Calculated properties

Formula & System & Theory & Remark & Transition-state energy (relative to the separated reactants) [eV] & Activation barrier (from the adsorbed state) [eV] \\
\hline
amorphous SiO2 surface bearing 4.1 OH groups per nm² & reaction [C2H2N3]* + Ru(EtCp)2 → EtCp* + [C2H2N3]Ru(EtCp) (Ru(EtCp)2 = bis(ethylcyclopentadienyl)ruthenium) at a full inhibitor layer of 1,2,4-triazole (bound by triazole + OH* → C2H2N3* + H2O; 3.4 per nm²), less one molecule per cell,, 1.45 nm² cell & ωB97M-V//r²SCAN+rVV10 & not checked against measurements; a higher saddle may lie on the way; from a constrained structure, not a true saddle; one patch of a glass that a learned potential made; the slab has a lower form & 2.75 & 3.72 \\